First-principles data

DFT-r2SCAN predicts that Ni$_2$InGa [P$\bar{6}$m2] has a formation energy from the elements of -0.3 eV/atom.
r2SCAN+U predicts that TiV$_2$O$_7$ [C2/c] has a formation energy from the elements of -2.6 eV/atom.
r2SCAN+U predicts that SmVO$_4$ [P2$_1$/c] has a formation energy from the elements of -3.2 eV/atom.
DFT-r2SCAN predicts that LiAg2SbSeS3 [Pc] has a formation energy from the elements of -0.4 eV/atom.
r2SCAN+rVV10 predicts that AsTe2 [C2] has a formation energy from the elements of 0.0 eV/atom.
r2SCAN+rVV10 predicts that MgAl$_2$Si$_2$ [P$\bar{3}$m1] has a formation energy from the elements of 0.0 eV/atom.
PBE0 gives NaScTi$_2$O$_6$ [P312] a formation energy from the elements of -3.1 eV/atom.
r2SCAN+rVV10 gives Zn$_3$Ga$_4$Hf$_8$N$_8$S$_2$Cl$_4$ [P$\bar{3}$] a formation energy from the elements of -1.5 eV/atom.
OFR2 gives FeCo$_2$Be [Fm$\bar{3}$m] a formation energy from the elements of -0.2 eV/atom.
r2SCAN+rVV10 gives Zr(TeO3)2 [Pa-3] a formation energy from the elements of -2.0 eV/atom.
optB86b-vdW gives 1T-PtS2 [P-3m1] a formation energy from the elements of -0.4 eV/atom. When it is measured, the formation enthalpy is -109 kJ/mol, or -0.377 eV/atom (trigonal).
DFT-r2SCAN predicts that Zn(OH)$_2$·H$_2$O [P1] has a formation energy from the elements of -1.2 eV/atom.
DFT-r2SCAN gives Li$_5$Pd$_4$As [P4/m] a formation energy from the elements of -0.5 eV/atom.
DFT-r2SCAN gives CsGaP$_2$ [Cmme] a formation energy from the elements of -0.5 eV/atom.
DFT-r2SCAN gives Pd5CuHg3 [I4mm] a formation energy from the elements of -0.2 eV/atom.
r2SCAN0 gives Cs6Lu8O12(O2)3 [P-1] a formation energy from the elements of -2.8 eV/atom.
DFT-r2SCAN predicts that GaAl$_3$S$_6$ [Pc] has a formation energy from the elements of -1.1 eV/atom.
DFT-r2SCAN predicts that AgZn3 [P-4m2] has a formation energy from the elements of 0.0 eV/atom. As measured, AgZn3 (P63/mmc) has a formation enthalpy of -21.8 kJ/mol (298 K).
r2SCAN+U+rVV10 gives TmCuO$_3$ [Pnma] a formation energy from the elements of -2.4 eV/atom.
DFT-r2SCAN predicts that MoZn$_2$Ga [P4/mmm] has a formation energy from the elements of -0.1 eV/atom.
DFT-r2SCAN gives Li$_2$MgGa [F$\bar{4}$3m] a formation energy from the elements of -0.3 eV/atom.
DFT-r2SCAN predicts that YTaRu$_4$Sn$_2$ [R$\bar{3}$m] has a formation energy from the elements of -0.5 eV/atom.
r2SCAN+U gives scheelite-type LuVO$_4$ a formation energy from the elements of -3.2 eV/atom.
DFT-r2SCAN gives Ta$_5$W$_4$B$_2$ [P4/mbm] a formation energy from the elements of -0.2 eV/atom.